Simulation summary

- FeCo3Ni3 (space group R3m): r2SCAN density 8.96 g/cc, decomposition energy (negative if stable) 89 meV atom⁻¹, atomization energy per atom 4.68 eV per atom, total DOS at the Fermi energy 0.90 per eV per atom
- SrTi(BO3)2 (space group R-3): r2SCAN elastic shear modulus 54 GPa, tensile modulus 141 GPa
- Mn2CuB2 (space group Cmmm): r2SCAN density 6.77 g/cc, atomization energy per atom 4.81 eV per atom, total DOS at the Fermi energy 0.238 per eV per atom
- olivine Mn2GeO4: derived from the RPA on the spins' coupling (on r2SCAN+U's orbitals) RPA energy of the ferromagnetic state relative to the most stable antiparallel order 19 meV per magnetic atom
- RaSi7P10 (space group P1): AFQMC on cohesion (with the RPA's size correction) auxiliary-field QMC cohesive energy E_coh 4.271 eV per atom, ratio of the correlation contribution to the total cohesive energy 47 %
- V6CoNi (space group Pm-3): r2SCAN magnetic moment per atom 0.00 Bohr magnetons per atom
- Fe5Ge2 (space group C2/m), (31-1) surface: r2SCAN+rVV10 work function 4.66 eV
- Ba2In2O5 (space group Ima2): derived from r2SCAN and from the RPA on formation and cohesion (on r2SCAN's orbitals) absolute difference between the RPA and DFT formation energies 0.033 eV per atom
- TaNb2O6 (space group P4_2/mnm): r2SCAN elastic shear modulus 106 GPa, tensile modulus 277 GPa
- Ca3Ga5 (space group Cmcm): r2SCAN, quasi-harmonic to first order mean linear thermal expansion coefficient at room temperature from r2SCAN 17.2 ×10⁻⁶ K⁻¹, average Grüneisen parameter at room temperature (r2SCAN) 1.47, r2SCAN thermal pressure coefficient at room temperature 2.64 MPa/K, linear thermal expansion coefficient along the a axis at room temperature (r2SCAN) 14.9 ×10⁻⁶ K⁻¹, r2SCAN lattice thermal expansion coefficient (1/b)(db/dT) at room temperature 19.5 ×10⁻⁶ K⁻¹, coefficient of linear thermal expansion parallel to c at room temperature from DFT with the r2SCAN functional 17.1 ×10⁻⁶ K⁻¹
- Ga2SiS (space group I-42d): AFQMC on the volume (with the RPA's size correction) AFQMC bulk modulus 73.3 GPa, AFQMC equilibrium volume 21.37 Å³/atom, AFQMC volume correction -0.7 %
- Ti4Cr2Ge5(011) (space group Ibam), spin polarization neglected: PBEsol work function 4.28 eV